Formula & Case & Method & Remark & Result \\
\hline
bare Ru(0001) surface & RuO4 adsorbed on a full inhibitor layer of (dimethylamino)trimethylsilane (bound by SiMe3(NMe2) → SiC5H14N* + ½ H2; 1.9 per nm²), surface cell area 1.57 nm² & transition-state theory on r2SCAN+rVV10 & not checked against measurements; the inhibitors move aside, over an unknown barrier; with estimated vibrations & Arrhenius E$_{des}$ for intact molecular desorption at 250 °C 2.77 eV; log10(A$_{des}$ / s⁻¹) for molecular desorption at 250 °C 17.7; decadic logarithm of the molecular desorption rate constant in s⁻¹ at 150 °C -15.3; decadic logarithm of the molecular desorption rate constant in s⁻¹ at 250 °C -9.0; decadic logarithm of the molecular desorption rate constant in s⁻¹ at 350 °C -4.7 \\
a-Si$_{3}$N$_{4}$ with 4.3 NH$_{2}$/nm² and 4.3 NH/nm² & Hf(NO3)4 adsorbed on a full inhibitor layer of acetic acid (bound by AcOH + NH2* → C2H3O2* + NH3; 4.3 per nm²), surface cell area 1.16 nm² & transition-state theory on ωB97M-V//r2SCAN+rVV10 & not checked against measurements; one patch of a glass that a learned potential made; the slab has a lower form; with estimated vibrations & Arrhenius E$_{des}$ for intact molecular desorption at 250 °C 1.30 eV; decadic logarithm of the molecular desorption rate constant in s⁻¹ at 150 °C 5.1; decadic logarithm of the molecular desorption rate constant in s⁻¹ at 250 °C 8.0; decadic logarithm of the molecular desorption rate constant in s⁻¹ at 350 °C 10.0 \\